DFT results

1. hexagonal TaN (P-6m2), point defect C_i, another low site, C takes a site of N and pushes that atom out, C next to 1 N, host N displaced off the lattice sites, 0.61 Å from the nearest ideal N site: r²SCAN (remark: not checked against measurements) relative energy (above r2SCAN's most stable site, which has C next to 1 N, host N displaced off the lattice sites; without zero-point energy) 0.06 eV
2. orthorhombic TiSi2 (Fddd), point defect H_i, another low-energy site, H with 2 Si and 2 Ti neighbors, 1.50 Å from the nearest ideal Si lattice position: r2SCAN+rVV10 on rescaled r2SCAN geometries (remark: not checked against measurements) relative energy (above r2SCAN's most stable site, which has H next to 2 Si and 2 Ti; without zero-point energy) 0.08 eV
3. orthorhombic RhSi (Pnma), point defect H_i, another low-energy site, H with 2 Rh and 2 Si neighbors, 1.55 Å from the nearest ideal Rh lattice position: RPBE on rescaled r2SCAN geometries (remark: not checked against measurements) relative energy (above r2SCAN's most stable site, which has H next to 3 Rh and 3 Si; without zero-point energy) 0.11 eV
4. tetragonal Al3Ti (I4/mmm), point defect H_i, another low-energy site, H with 3 Al and 2 Ti neighbors, 1.72 Å from the nearest ideal Al lattice position: PBEsol on rescaled r2SCAN geometries (remark: not checked against measurements) relative energy (above r2SCAN's most stable site, which has H next to 1 Ti and 4 Al; without zero-point energy) 0.19 eV
5. Cu (Fm-3m), interstitial F, another low site, F next to 4 Cu, 1.55 Å from the nearest ideal Cu site: r2SCAN+rVV10 on rescaled r2SCAN geometries (remark: not checked against measurements) relative energy (above r2SCAN's most stable site, which has F next to 6 Cu; without zero-point energy) 0.02 eV
6. tetragonal Al2Cu (I4/mcm), point defect H_i, alternative low-energy site, H coordinated by 2 Al, 1.40 Å from the nearest ideal Al position: PBEsol on rescaled r2SCAN geometries (remark: not checked against measurements) relative energy (above r2SCAN's most stable site, which has H next to 2 Al; without zero-point energy) -0.02 eV
7. TiN (Fm-3m), interstitial Ar, another low site, Ar takes a site of N and pushes that atom out, Ar next to 4 N and 6 Ti, host N displaced off the lattice sites, 0.55 Å from the nearest ideal N site: PBEsol on rescaled r2SCAN geometries (remark: not checked against measurements; the small cell strains the interstitial, raising its energy) relative energy (above r2SCAN's most stable site, which has Ar next to 6 N and 6 Ti, host N displaced off the lattice sites; without zero-point energy) 0.24 eV
8. trigonal Ta2N (P-31m), point defect Cl_i, another low-energy site, Cl with 6 Ta and 8 N neighbors, 2.16 Å from the nearest ideal Ta lattice position: r2SCAN+rVV10 on rescaled r2SCAN geometries (remark: not checked against measurements; the lowest interstitial has a host atom off its site, which may take a high barrier to reach) relative energy (above r2SCAN's most stable site, which has Cl next to 6 Ta and 1 N, host N displaced off the lattice sites; without zero-point energy) 0.01 eV
9. hexagonal AlTi2C (P63/mmc), point defect H_i, another low-energy site, H with 3 Al and 2 Ti neighbors, 1.76 Å from the nearest ideal Al lattice position: PBEsol on rescaled r2SCAN geometries (remark: not checked against measurements) relative energy (above r2SCAN's most stable site, which has H next to 1 Al and 3 Ti; without zero-point energy) 0.23 eV
10. cubic AlNi (Pm-3m), point defect S_i, alternative low-energy interstitial position, S with 4 Ni and 2 Al neighbours, 1.51 Å from the nearest Al site of the perfect lattice: r2SCAN+rVV10 on rescaled r2SCAN geometries (remark: not checked against measurements) relative energy (above r2SCAN's most stable site, which has S next to 4 Ni and 2 Al; without zero-point energy) 0.00 eV
11. trigonal W2C (P-31m), point defect H_i, another low-energy site, H with 6 W and 2 C neighbors, 2.10 Å from the nearest ideal W lattice position: r2SCAN+rVV10 on rescaled r2SCAN geometries (remark: not checked against measurements) relative energy (above r2SCAN's most stable site, which has H next to 6 W and 2 C; without zero-point energy) 0.07 eV
12. cubic Al (Fm-3m), point defect H_i, alternative low-energy site, H coordinated by 6 Al, 1.99 Å from the nearest ideal Al position: r²SCAN (remark: not checked against measurements) relative energy (above r2SCAN's most stable site, which has H next to 4 Al; without zero-point energy) 0.12 eV
13. cubic Pd (Fm-3m), point defect H_i, alternative low-energy site, H coordinated by 6 Pd, 1.96 Å from the nearest ideal Pd position: RPBE on rescaled r2SCAN geometries (remark: not checked against measurements; run without spin, though r2SCAN would give the crystal moments) relative energy (above r2SCAN's most stable site, which has H next to 4 Pd; without zero-point energy) -0.02 eV